First-principles data

- monoclinic Sr2O2F2 in C2/m, no. 12: r2SCAN formation energy -3.15 eV per atom
- monoclinic Sn(SO4)2·2H2O in P21/c, no. 14: r²SCAN+rVV10 formation energy -1.39 eV per atom
- orthorhombic YAl2N3 (yttrium aluminum nitride) in Cmc21, no. 36: r2SCAN formation energy -1.64 eV per atom
- MgBeS2 in I-42d: r2SCAN formation energy -1.39 eV per atom
- tetragonal ThGeSe in I4/mmm, no. 139: r2SCAN formation energy -1.45 eV per atom
- monoclinic SrPt4P6 (strontium platinum phosphide) in C2/c, no. 15: r2SCAN formation energy -0.93 eV per atom
- rhombohedral KYTe2 (potassium yttrium telluride) in R-3m, no. 166: r²SCAN+rVV10 formation energy -1.67 eV per atom
- tetragonal FeSnRuO6 (iron tin ruthenium oxide) in P42nm, no. 102: r²SCAN+U formation energy -1.55 eV per atom
- AgFe(SeO4)2 in C2/m: r²SCAN+U formation energy -0.91 eV per atom
- monoclinic GaAlSe3 (gallium aluminum selenide) in Cc, no. 9: r²SCAN+rVV10 formation energy -0.84 eV per atom
- orthorhombic GeVO4 in Cmmm, no. 65: r²SCAN+U formation energy -2.19 eV per atom
- triclinic CaPF7 in P-1, no. 2: r2SCAN formation energy -3.30 eV per atom
- cubic Nd3Sb5O12 in I-43m, no. 217: r2SCAN formation energy -2.35 eV per atom
- tetragonal Gd2Si2O7 in P41212, no. 92: r2SCAN formation energy -3.43 eV per atom
- infinite-layer NiLaO2: r2SCAN formation energy -2.45 eV per atom
- RbNd2CuS4 in Cmcm: r2SCAN formation energy -1.89 eV per atom
- BaMn2F6 in P-31m: r²SCAN+U formation energy -3.35 eV per atom
- KCr3O8 in C2/m: r²SCAN+U formation energy -1.95 eV per atom
- triclinic Cu2MgP2O8 in P1, no. 1: r2SCAN formation energy -2.06 eV per atom
- orthorhombic SrAl2S4 (strontium aluminum sulfide) in Fddd, no. 70: r2SCAN formation energy -1.70 eV per atom
- triclinic Ba3Nb2O18P4 in P-1, no. 2: r2SCAN formation energy -2.92 eV per atom
- monoclinic Sn3IrS8 (tin iridium sulfide) in C2/m, no. 12: r²SCAN+rVV10 formation energy -0.49 eV per atom
- cubic Mn in I-43m, no. 217: r2SCAN formation energy 0.12 eV per atom; vs lab value: Mn (β, P4332): formation enthalpy 2 kJ/mol (298 K)
- monoclinic Cu2SiSe3 in Cc, no. 9: r2SCAN formation energy -0.35 eV per atom